Task: estimate the SevenNet-l3i5 (machine-learned potential) result for RhCo4NiGa2 [R-3m] (remark: without LO-TO splitting).
Answer: ω_max(Γ) 248 cm-1

Q: What does r2SCAN give for Ga6AsSb5 [Pmm2]?
A: The ΔE_f is -0.25 eV atom⁻¹.

Task: estimate the rSCAN result for Nb3CoNi2Si3 [P3m1].
Answer: theoretical band gap E_g 0.00 eV

Task: estimate the r2SCAN result for SrAuBi [R3m].
Answer: density of states within about 0.2 eV of the Fermi energy 0.145 states/eV per atom and energy difference ΔE with respect to the P-6m2 phase 0.39 meV/atom